Calculated properties

When [RuOF<sub>4</sub>(H<sub>2</sub>O)](aq) (octahedral, triplet) is calculated with ωB97M-V/SMD//B3LYP-D4 with no outer waters, the WBI_min(Ru–F) is 0.56, the highest ruthenium–fluorine Wiberg bond order is 0.62, the Ru–O(oxo) WBI is 1.82 and the Wiberg index of the ruthenium–water bond is 0.20. When [RuO<sub>2</sub>F<sub>3</sub>(H<sub>2</sub>O)]- (solvent: water) (distorted octahedral, triplet) is calculated with ωB97M-V/SMD//B3LYP-D4 with no outer waters, the WBI_min(Ru–F) is 0.40, the highest ruthenium–fluorine Wiberg bond order is 0.41, the minimum Wiberg index of the Ru=O bonds is 1.52, the max WBI(Ru–O<sub>oxo</sub>) is 1.58 and the Wiberg index of the ruthenium–water bond is 0.16.